hydroxyl-terminated wurtzite ZnO(0001) with bridging OH at a surface density of 5.6 nm⁻², surface Zn atom (bonded to 4 O; 1.3 Å below the adsorbate-free surface's top heavy atom; one of 4 alike) beside intact adsorbed C2H4, adsorbed at a surface density of 0.92 × 10¹⁴ per cm² by HSE06 ΔSCF on r²SCAN+rVV10 geometries (remark: the slab has an unscreened polarization field; the slab's own field lowers the top's lines by roughly 0.2 eV against the substrate's; its calibration, in a metal, may not carry over; a bond of the surface opens) -> binding energy Eb of the zinc 2p3/2 level with respect to the vacuum level of the surface without adsorbates (calibrated to one measured line) 1024.52 eV
amorphous mixed oxide of indium, gallium and zinc in the atomic proportions 10:1:1, O atom (bonded to 3 In; 3.40 Å from the defect) at an O vacancy (charge 0; the missing O was bonded to 4 In; nearest metals In at 1.7 Å, In at 2.0 Å, In at 2.5 Å, In at 2.9 Å and Zn at 3.7 Å) by HSE06 on r²SCAN geometries (remark: such values missed their lab check; a learned potential made the glass) -> ¹⁷O quadrupole coupling C_Q (eQV_zz/h) 4.38 MHz
the reaction SiH3N(CH3)2* → N(CH3)2* + SiH3* on Si-terminated TaSi2(10-12) precovered with 3.9 N(CH3)2 per nm², 1.53 nm² cell by RPBE//rev-vdW-DF2 (remark: the barrier may be far too high, as the path may not begin at the reactant's lowest pose; the layer rearranges into a higher form than its reference, and a lower one may exist; a lower path, on which other bonds change too, may exist) -> energy of the activated complex relative to the reactant in the gas phase 2.32 eV
gaseous InMeCl, name: chloro(methyl)indium by G0W0@ωB97X-D3(BJ)//ωB97X-D3(BJ) (remark: not checked against measurements) -> negative of the energy of occupied level 1 relative to vacuum, counted from the highest, degenerate levels grouped 8.1 eV, negative of the energy of occupied level 2 relative to vacuum, counted from the highest, degenerate levels grouped 10.3 eV, negative of the energy of occupied level 3 relative to vacuum, counted from the highest, degenerate levels grouped 10.9 eV, negative of the energy of occupied level 4 relative to vacuum, counted from the highest, degenerate levels grouped 11.0 eV, negative of the energy of occupied level 5 relative to vacuum, counted from the highest, degenerate levels grouped 11.3 eV, negative of the energy of occupied level 6 relative to vacuum, counted from the highest, degenerate levels grouped 13.2 eV
zinc-blende GaAs (F-43m), Se on As's site next to interstitial H, net spin 0 μB at charge +2 and 1 μB at charge +1, in a metastable form at charge +1 by r²SCAN (remark: one charge is never the lowest (negative U); the pair isn't bound at some charges; this method missed its lab check) -> trap level Et − Ev (2+/+) 0.70 eV, trap depth Ec − Et (2+/+) 0.26 eV
Ge-centred dangling bond with Si₂Ge back-bonds near the SiO₂/Si₀.₅Ge₀.₅(001) interface with Si₀.₅Ge₀.₅ at its own relaxed lattice constant, 0.5 Å into the Si0.5Ge0.5 from interface 2, total charge 0, reaction: Ge-H + HF → Ge-F + H2 by HISS (remark: one path at one site in one model; the products have a lower arrangement; not checked against measurements) -> E_final − [E(isolated neutral passivated site) + E(HF, gas)] 0.62 eV
the reaction Si2H6* → SiH3SiH2* + H* on Si-terminated CoSi2(111) precovered with 3.4 acac per nm², 1.49 nm² cell, acac: acetylacetonate by harmonic transition-state theory on RPBE//rev-vdW-DF2 (remark: the layer has a lower arrangement that the search missed; the surface itself rearranges; the layer rearranges into a higher form than its reference, and a lower one may exist) -> log10 of the reactive sticking probability at 300 °C, assuming no blocking by the layer -27.2
Ru (P6₃/mmc), isotropic in-plane tensile strain, (11-20) orientation, out-of-plane lattice spacing optimized by r²SCAN -> average in-plane true stress at 0.8% biaxial strain 5.50 GPa, average in-plane true stress at 2% biaxial strain 13.2 GPa, average in-plane true stress at 4% biaxial strain 24.1 GPa, average in-plane true stress at 6% biaxial strain 32.8 GPa
an extra Ir atom in amorphous Al2SiO5, charge +2, Fermi level at mid-gap, mean over cells' lowest sites by HSE06 on r²SCAN geometries (remark: not checked against measurements; a learned potential made the glass) -> solution energy relative to a free Ir atom -1.89 eV
GaP, antisite P on the Ga sublattice, charge -1, spin 1/2, about C3v symmetry, nucleus: P with 3 Ga at 2.32 Å, 3.2 Å from the atom with the most spin by HSE06 -> Voronoi atomic spin population ρ 0.024 electrons, site-projected net spin of s character (PAW sphere) 0.001 electrons, PAW-sphere p spin population of the atom 0.006 electrons, integrated d spin density inside the atomic PAW sphere 0.001 electrons
MgF₂(110), ligand transfer F* + SnCl4 → Cl* + SnFCl3, which hands Cl to a top Mg atom (originally bonded to 5 F), 1.58 nm² surface cell by HSE06-D3(BJ)//r²SCAN+rVV10 (remark: r2SCAN+rVV10 missed its lab check on barriers; a higher saddle may lie on the way; a lower path may exist; the product has a lower form; the saddle may be that of another motion) -> highest overall barrier between any state and a later state, with the desorption step counted 2.77 eV
Si dangling bond (backed by three O) with added Br near the interface of SiO2 on Si0.75Ge0.25(001) strained to Si, at a depth of 3.6 Å in amorphous SiO₂ from interface 2 by HISS (remark: one site in one model; the site was built around H, so may be tight; a lower structure may be missing; not checked against measurements) -> E_pass (vs. Br₂ molecules, EF at Si₀.₇₅Ge₀.₂₅ midgap, exothermic if negative) -3.16 eV, passivation energy using HBr, liberating 1/2 H₂, negative when exothermic, with EF at gap centre of Si₀.₇₅Ge₀.₂₅ -2.59 eV
hydroxylated monoclinic ZrO2(-111), with 4.5 bridging OH per nm², surface Zr atom (bonded to 8 O; 1.9 Å below the adsorbate-free surface's top heavy atom) beside intact adsorbed Si(OEt)4, coverage 0.75 per nm² by PBEsol ΔSCF on r²SCAN+rVV10 geometries (remark: its lab check passed, but had no case like this; its calibration, in a metal, may not carry over; a bond of the surface opens; less sure for a transition metal in a compound) -> binding energy Eb of the zirconium 3d5/2 level with respect to the vacuum level of the surface without adsorbates (calibrated to one measured line) 185.97 eV
interstitial O atom in the vicinity of the a-HfO₂/a-Al₂O₃ interface, d = 5.8 Å from interface 1 into a-HfO₂, first shell: 3 Hf / 1 O (charge +2), 4 Hf (charge -2) by HSE06 (remark: one site in one model; this method missed its lab check) -> isotropic 17O hyperfine parameter at the most spin-polarized atom in charge state +1 -54.1 MHz
the aqueous cleavage of the Ge-S bond of GeH2(OH)-SGeH3 (a cluster model of GeS2) by water, 3 further explicit waters, in pure water, associative path by r²SCAN-D4/SMD//B3LYP-D4 (remark: this method missed its lab check; in ωB97M-V/SMD it lies below a neighboring minimum, so is no barrier from that side) -> relative Gibbs free energy of TS1 (Ge-O bond forming and 2 H transfers, 25 °C, separated reactants set to zero) 68.2 kJ/mol
product complex of the gas-phase silylation Hf(N(CH3)2)3Cp + SiH4 → Hf(N(CH3)2)2(SiH3)Cp + HN(CH3)2, singlet state by PBE0-D3(BJ)//ωB97X-D3(BJ) (remark: not checked against measurements) -> H_rel (298 K, separated reactants as zero) 27.3 kJ/mol
amorphous ZrO2 on amorphous Al2O3, Zr atom (bonded to 5 O at 2.09 to 2.22 Å and 1 Al at 3.03 Å; 2.0 Å from the defect's centre; 0.9 Å into the amorphous ZrO2 from the interface) at an O vacancy (charge -1; spin moment 1 μB; 0.1 Å into the amorphous Al2O3 from the interface) in a stack by PBEsol ΔSCF on HSE06 geometries (remark: atoms' shifts narrowly missed their lab check; one small model of the interface; the mean of any spin-split line) -> Zr 3d CLS vs. mean BE inside defect-free a-ZrO₂ -1.43 eV
Pca2_1 Hf₀.₅Zr₀.₅O₂(001) ferroelectric capacitor with RuAl(110) top and bottom electrodes in short circuit, 8-cation-plane ordered film, CsCl-type RuAl strained to the film lattice, abrupt single-domain model, cubic fluorite as the zero of polarization, 1/2 O added for every outermost cation at the top interface, P directed away from it by r²SCAN+rVV10 (remark: the same calculation in HSE06 missed its lab check) -> electron injection barrier at the electrode from which the polarization points away 1.66 eV, electron barrier height for polarization directed toward the interface 1.69 eV, hole injection barrier at the electrode from which the polarization points away 2.96 eV, Φp (P pointing toward the interface) 2.93 eV
MoO₂Cl₂ adsorbed on the clean adatom–rest-atom reconstructed Si(111)-(2×2) surface, coverage 0.65 × 10¹⁴ cm⁻², molecular state by rev-vdW-DF2//r²SCAN+rVV10 (remark: the same calculation in r2SCAN+rVV10 missed its lab check; not fully relaxed; at best metastable, as a reacted form is lower in r2SCAN+rVV10) -> ΔE_ads (negative means binding) -2.26 eV
InGaZnO₄ (amorphous, quench rate = 3 K/ps), hydroxyl's H at interstitial H (charge +1) by LAK on r²SCAN geometries (remark: such values missed their lab check, which had only other elements; a learned potential made the glass; some sites include a lasting rearrangement of the glass) -> absolute ²H quadrupole coupling constant C_Q, averaged over 33 sites 0.230 MHz, smallest absolute ²H quadrupole coupling constant C_Q among 33 sites 0.123 MHz, ²H C_Q magnitude (max. of 33 sites) 0.300 MHz, spread (1 s.d.) in the absolute value of the nuclear quadrupole coupling constant C_Q of ²H among 33 sites 0.045 MHz, mean absolute value of C_Q(H-2) over the 3 sites where its O neighbour is bonded to 2 In 0.246 MHz, site-averaged ²H NMR quadrupolar coupling magnitude C_Q (5 sites whose oxygen is bonded to 2 indium and 1 zinc neighbours) 0.271 MHz
α-cristobalite SiO2(101) with 4.9 single silanols per nm², reaction O-AlMe(OiPr)* + OH → O-Al(OH)(OiPr)* + Me (ligand's substitution by a radical; following O-H* + AlMe2(OiPr) → O-AlMe(OiPr)* + CH4; the grafted Al is bonded to one O and one OH of the surface), 1.63 nm² cell by ωB97M-V//r²SCAN+rVV10 with a CCSD(T) cluster correction (remark: not checked against measurements; a barrierless path may exist; the saddle may be that of another motion) -> transition-state energy relative to the separated reactants -1.30 eV, ΔE‡_rev (adsorbed products) 1.02 eV
hydrogen interstitial (H_i) in a-In-Al-Zn-O with In:Al:Zn = 3:1:2, averaged across sites by r²SCAN (remark: a learned potential made the glass; not checked against measurements; in r2SCAN it would probably ionise first at some sites) -> Ea,min of a single metal-to-metal H hop, q = -1 0.74 eV
Ir(111) (clean), band of the skeletal bend at N bonded to two C and two Ir (mixed with the rock of CH3 bonded to N; the highest in wavenumber of 3 such; one mode per cell) at the reacting site after the step Ti(NMe2)4 → Ti(NMe2)3* + NMe2*, cell area 1.0 nm² by PBEsol (remark: such values missed their lab check in r2SCAN+rVV10; the product may have lower forms) -> harmonic vibrational frequency 515 cm^-1
amorphous phase of W₇₂N₁₈O₁₀, melt-quench model, fixed atomic positions by LDA + Kubo-Greenwood on PBEsol geometries (remark: the same calculation in r2SCAN missed its lab check on glasses; a learned potential made the glass) -> residual resistivity ρ0 169 micro-ohm cm